Computed values

m-HfO₂, W_Hf–Ca_Hf, charge +1, spin 1/2, about C1 symmetry, nucleus: Hf with 7 O at 2.04 to 2.20 Å, 2.09 Å from the atom with the most spin by DD-PBE0 on HSE06 geometries (remark: this charge is never the stable one; the isotropic part lacks core polarization) => Hf-177 isotropic HFCC -21.2 MHz, ¹⁷⁷Hf anisotropic hyperfine parameter b (A∥ = a + 2b) -0.77 MHz
amorphous In-Ga oxide (In:Ga = 1:5), Ga atom (neighbours O at 1.84, 1.85 and 1.89 Å; H at 1.57 Å; nearest metal Ga at 2.95 Å; 1.57 Å from the defect) at an O vacancy holding one H (charge -1; as H on metal; the missing O was bonded to 3 Ga; nearest metals Ga at 1.4 Å, Ga at 1.9 Å, Ga at 2.0 Å, Ga at 3.2 Å and Ga at 3.5 Å) by r²SCAN (remark: such values missed their lab check; a learned potential made the glass; metals trap two of the electrons, and in HSE06 such forms are almost never as stable as charge +1) => ⁷¹Ga quadrupole coupling constant (C_Q) -19.2 MHz, quadrupolar asymmetry 0.59
pristine InP(110), band of the symmetric Hf-Cl stretch of Cl bonded to Hf and In (mixed with the Hf-P stretch of P bonded to Hf and three In; one mode per cell) at the reacting site after the step HfCl4 → HfCl3* + Cl*, cell covering 1.5 square nanometres by r2SCAN+rVV10 (remark: noisy force constants; the product may have lower forms) => Cartesian interatomic force constant along the bond 13.2 eV/Å², relative weight of the specified vibration in the band 67 %
prereaction complex for gas-phase formation of RhH(CH₂CHCH₂)(SH)(CO) from Rh(CH₂CHCH₂)(CO) and H₂S by oxidative addition (OA), spin-zero state by ωB97X-D3(BJ) => scissile S–H bond distance 1.35 Å, S–H Mayer BO (bond cleaved in the reaction) 0.95, distance between the Rh and S atoms that become bonded in the reaction 2.32 Å, MBO(Rh–S) for the bond formed during the reaction 0.56, distance between the Rh and H atoms that become bonded in the reaction 2.99 Å, MBO(Rh–H) for the bond formed during the reaction 0.00
F-modified Ge(100) (15.6 F atoms/nm² added to the clean p(2×2) buckled-dimer surface), recoil ejection of GeF3 from the surface, outward momentum normal to the surface imparted to the entire GeF₃ moiety, attached via 1 Ge–Ge bond with its Ge lying 1.12 Å beneath the topmost atom, 1.28 nm² simulation cell, 0 K by r²SCAN (remark: this method missed its lab check on differences between elements' cohesive energies) => energy to remove a neutral GeF₃ fragment to infinity without any relaxation 2.85 eV
amorphous ternary oxide containing indium and gallium in a mole ratio of 3 to 1, In atom (bonded to 5 O; 3.52 Å from the defect) at an O vacancy (charge +2; the missing O was bonded to 3 In and 1 Ga; nearest metals In at 2.1 Å, Ga at 2.4 Å, In at 2.5 Å, In at 2.7 Å and Ga at 3.3 Å) by HSE06 on r2SCAN geometries (remark: such values missed their lab check, which had only other elements; a learned potential made the glass) => ¹¹⁵In C_Q 170 MHz
dissociation of adsorbed N₂O into adsorbed NO and N on Cl-precovered Ir(111) (7.8 Cl atoms per nm²), 1.03 nm² of surface per periodic cell by harmonic transition-state theory on optB88-vdW//rev-vdW-DF2 (remark: the same calculation in rev-vdW-DF2 missed its lab check on clean surfaces' barriers; the search may have missed a lower arrangement of the layer; an earlier saddle may be higher) => log₁₀ of the forward rate constant kf (s⁻¹) at 200 °C 0.5, log₁₀ of the forward rate constant kf (s⁻¹) at 300 °C 2.2, log₁₀ of the forward rate constant kf (s⁻¹) at 400 °C 3.4, log10 of the unblocked reaction probability per gas-surface encounter at 300 °C (no blocking by the layer) -10.2
cubic MgZn₃Se₄ (space group P4̄3m, No. 215), point defect Cd_Zn, ordered phase of the alloy, optimal growth conditions for incorporation, chemical potentials of -1.49 eV (Cd) and -1.67 eV (Zn) relative to their elemental references by r2SCAN with HSE06 band edges (remark: not checked against measurements) => formation energy (charge 0, Fermi level at VBM) 0.04 eV, formation energy with the Fermi level at midgap 0.04 eV
2H-AlN, Sc_Al–O_N, charge 0, spin 1/2, about C1 symmetry, nucleus: Sc with 3 N at 2.02 to 2.13 Å and 1 O at 2.14 Å, part of the defect and with the most spin by r2SCAN on HSE06 geometries (remark: not checked against measurements) => eQV_zz/h at the ⁴⁵Sc nucleus 21.9 MHz
4H-SiC (space group P6₃mc, No. 186), Ge_Si–B_Si, 4H polytype, charge 0, spin 1/2, on the hexagonal site of Si and the hexagonal site of Si, about C1 symmetry, nucleus: C with 3 Si at 1.86 Å, with the most spin by r2SCAN on HSE06 geometries => net unpaired spin inside the atomic Voronoi polyhedron 0.564 electrons
tetragonal Al₃Hf (space group I4/mmm, No. 139), added Hf atom, on the Al sublattice, displacing the host Al, D0_22 type by PBEsol + defect scattering theory (remark: not checked against measurements; less reliable, as a host atom has left its site) => Tr(Δρ0)/(3c) (c → 0) 19.7 μΩ cm per at.%
a free-standing (001) film of 3 cation layers cut from polar orthorhombic (Pca21) Hf0.5Zr0.5O2, polar axis c, Hf and Zr in alternate planes, with 2 H2O taken up on each face and 1 × (H⁺ taken off on the positive face and H⁺ added on the negative face) per 26 Å² cell by HSE06 on r2SCAN+rVV10 geometries (remark: not checked against measurements; the bare film is only metastable) => H₂O adsorption energy per cell relative to the bare film (negative = favorable) -7.460 eV
α-cristobalite SiO2(101) with 4.9 single silanols per nm², etch step (*CH2)Si(CH3)3 + HCl(g) → *CH3 + SiCl(CH3)3(g) (HCl breaking the last Si-C back bond), 1.63 nm² cell by HSE06-D3(BJ)//r2SCAN+rVV10 with a ωB97M-V cluster correction (remark: not checked against measurements) => energy of adsorption before reaction (negative = favourable) -0.33 eV, overall reaction energy (isolated reactants to isolated products) -0.80 eV, reaction energy from separated reactants to adsorbed products -1.45 eV, energy required to desorb the volatile reaction product 0.65 eV
Ru2Al3 (space group I4/mmm), Sb on Ru's site by r²SCAN (remark: not checked against measurements) => solution energy of Sb relative to bulk Sb and bulk Ru 3.35 eV
alpha-Al2O3 (space group R-3c), Mg on Al's site next to Si on Al's site, charge -1, spin 1/2, about C1 symmetry, nucleus: Mg with 6 O at 1.94 to 2.09 Å, part of the defect, 3.11 Å from the atom with the most spin by HSE (remark: this charge is never the stable one; the isotropic part lacks core polarization) => ²⁵Mg isotropic hyperfine coupling constant -0.27 MHz, axial component b of the ²⁵Mg hyperfine tensor (A∥ = A_iso + 2b) -0.09 MHz
reaction HCOOH* → HCO* + OH* on Rh(211) precovered with 1.7 hfac per nm², 1.78 nm² cell, hfac: hexafluoroacetylacetonate by rev-vdW-DF2 (remark: this method missed its lab check on clean surfaces' barriers; the layer has a lower arrangement that the search missed; the search may have missed a lower arrangement of the layer; any barrier to entering the layer is left out) => Ea,app (from the gas-phase reactant) -0.34 eV
the reaction NiCl2* → NiCl* + Cl* on Ni-terminated δ-Ni2Si(100) (axes b < a < c) precovered with 7.6 CH3 per nm², 1.05 nm² cell by harmonic transition-state theory on RPBE//rev-vdW-DF2 (remark: the surface itself rearranges; the layer rearranges into a higher form than its reference, and a lower one may exist; the saddle has no imaginary mode on a rigid slab; the search may have missed a lower arrangement of the layer) => common logarithm of the rate constant of the back reaction in s⁻¹ per site, at 300 °C and unit coverages 4.8
uncovered (110) face of molybdenum, C atom (bonded to 3 H and Al) of intact adsorbed AlMeCl2, adsorbed at an areal density of 0.89/nm² by PBEsol ΔSCF on r2SCAN+rVV10 geometries (remark: its lab check passed, but had no case like this; at best metastable, as a reacted form is lower; a charge-transfer final state, so the main line may lie higher) => C 1s BE (vs. EF, one-point calibration to experiment) 283.42 eV
rutile TiO₂ supercell (16 formula units) containing 2 interstitial H plus 1 Zn substituting for Ti, minimum-energy configuration among those sampled, fully optimized, P1̄ symmetry, axes as in undistorted rutile, ordered a ≤ b by LDA (remark: the same calculation in r2SCAN+rVV10 missed its lab check; the rutile cell can't hold a distortion that may lower it; functionals disagree on whether it's polar; undoped rutile TiO2 comes out much too soft) => a-axis soft-mode frequency 179 cm-1, soft-mode frequency along the b axis 141 cm-1, soft-mode frequency (E ∥ c) 71 cm-1, proportion of the ionic dielectric response along a arising from the soft phonon 0.37, relative weight of the soft mode in the phonon part of the permittivity (E ∥ b) 0.20, proportion of the ionic dielectric response along c arising from the soft phonon 0.19
YAG (Y₃Al₅O₁₂), point defect Ir_Y by r2SCAN with HSE06 band edges (remark: such peaks were too low in GaN) => peak emission energy Eem for electron capture at charge +1 (if radiative) 1.98 eV
the first transition state in the aqueous cleavage of the Si-O bond of Si(OH)2-O in the ring Si(OH)2O(SiH2O)3 (a cluster model of SiO2) by F⁻ with NH4⁺, 3 further explicit waters, etchant at 1 mol/L, its parts already together, associative path; at this point: Si-F forms by B3LYP-D4/C-PCM => length of the Si–O bond to the leaving group 1.665 Å, absolute value of the imaginary frequency 154 cm-1, bond-forming Si–F distance 2.233 Å, angle between the incoming and leaving groups at the reaction center 177 degrees
polar orthorhombic (Pca21) Hf0.5Zr0.5O2 with Ba on 3.12% of the cation sites and compensating vacancies on 1.56% of the O sites, clamped to the polar phase's (111) plane at -2% biaxial strain, in its own lowest orientation, one quasi-random Zr16Hf15BaO63 cell by HSE06 on r2SCAN+rVV10 geometries (remark: not checked against measurements) => calculated VBM–CBM gap (counting any defect levels) 5.41 eV
rhombohedral ZnInGaO₄ (space group R3m, No. 160), vacancy on O's site, ordered structural model, O site with 3 Ga and 1 Zn nearest neighbors, q = +2 by PBEsol (partly with r2SCAN force constants) + T-matrix (remark: not checked against measurements; the defect's scattering is probably a little low; a charged defect's resonance can depend on the cell's size; the change in the bonds probably reaches beyond the atoms calculated; the real, disordered material conducts heat much less well; a lower structure may have been missed; this charge state may not be the stable one) => lowest resonant phonon-scattering frequency, sharp or broad, from the scattering phase shifts 2.5 THz
missing N atom near the interface of a Si₃N₄ film on GaN(11̄00), distance from interface 2 into GaN = 1.6 Å, 4 bonds to Ga by HSE (remark: one site in one model) => spin-only total magnetic moment of the supercell, charge state -2 1 μB, shortest Ga–Ga internuclear distance across the vacancy with defect charge q = -2 2.58 Å, max. Hirshfeld spin per atom (Ga, q = -2) 0.23 μB